First-principles data

Crystal	Symmetry	Case	Functional	Remark	Result
UFe2Ge2	I4/mmm	-	rVV10	-	D(E) averaged from about 0.2 eV below to about 0.2 eV above E_F 0.961 states/eV per atom; spin polarisation of the electronic states near the Fermi level 36.56 %; max. atomic spin moment m_s 1.911 μ_B
Hf1 S1 Te7 Zr3	#156	under 4.5 GPa pressure	rev-vdW-DF2	-	D(E) averaged from about 0.4 eV below to about 0.4 eV above E_F 0.358 states/eV per atom
Nb2 O7 Sr2	#36	-2.4% uniaxial deformation along [001], cell otherwise fixed	PBEsol	doubtful	reciprocal of the direction-averaged inverse hole effective mass 2.413 m₀
Ba1 Cl2 Hg1 O2 Pb1	#8	-	PBEsol	-	V/N 22.8 Å3/atom
Co1 Sm1 Sn1	#129	-	PBEsol	-	E_form -0.38 eV atom⁻¹
Ag1 Cd1 P1 S4	#82	constrained to the NaCdPS4 lattice	TASK	doubtful	reciprocal of the direction-averaged inverse hole effective mass 1.187 m₀
Cd2 O6 Sn3 Zn1	#99	-	r2SCAN+rVV10	-	cell parameter a 3.903 Å; unit cell dimension c 12.16 Å; calculated density 6.652 g cm⁻³; average nearest-neighbor distance 2.150 Å
Al1 Ga1 In1 Te3	#8	+1.6% (001) biaxial strain	rev-vdW-DF2	-	computed direct gap E_g,dir 1.038 eV
Br6 Ca1 Ge1	#225	-	HSE06	-	computed direct gap E_g,dir 0.970 eV
Cu4 In2 Ni5 Sb1	#156	-	MACE-MPA-0 (machine-learned potential)	-	V/N 13.7 Å3/atom
Pt1 S6 Te2	#12	uniaxial strain ε = +0.75% along [010]	HSE06+D3	-	longest Pt bond length in the first coordination shell 2.376 Å; ⟨ε_⊥⟩ -0.256 %
ordered MnSe0.75S0.25	#215	-	SevenNet-0 (machine-learned potential)	not the ground state	polycrystalline longitudinal elastic wave velocity v_l 4.322 km s⁻¹; speed of sound (shear waves, polycrystal) 1.914 km s⁻¹; θ_D^el 218.8 K